Computed values

According to rSCAN, TaW6Nb in P4/mmm has a formation energy of -0.07 eV per atom.

According to r²SCAN, Zn₃Cd₄S₂Se₅ in R3m, #160 has a formation energy of -0.59 eV per atom.

At the r²SCAN level, Ga₂In₅As₇ in R3m, #160 shows a formation energy of -0.38 eV per atom.

At the GGA-PBEsol level, Ga₂F₃ in C2/m, #12 shows a formation energy of -1.99 eV per atom.